Compound; Symmetry; Theory; Remark; ω_max(Γ) [cm⁻¹]
monoclinic BaSrHfS4; P21/m; PBEsol; without LO-TO splitting; 403